Calculated properties

LaGa6 (P4/nbm) by LDA → DOS within ~0.4 eV of EF 0.245 states/eV per atom
Cs2CuMnCl6 (I4/mmm) by PBEsol → elastic constant C44 16.62 GPa, maximum local spin moment 3.721 μ_B, ν_VRH 0.207, longitudinal sound speed in the polycrystalline material 2.849 km/s, polycrystalline shear wave velocity 1.732 km/s, θD from elastic constants 194.1 K